{"formula": "neutral aqueous hydrolysis of SiH2(OH)–Ge(GeH3)3 (a cluster mimicking SiGe) at the Si–Ge bond", "case": "direct mechanism in pure water, no adduct, 3 extra explicit H2O", "xc": "r²SCAN-D4/SMD//B3LYP-D4", "remark": "this method missed its lab check; ωB97M-V's barriers for Ge and SiGe are far above those from measured etch rates", "Δ‡G at 25 °C (greatest increase from the reactants or any preceding local minimum) [kJ/mol]": 59.0, "log10 of the reaction rate per bond in 1/s from the Eyring equation for pure water at 25 °C": 2.5}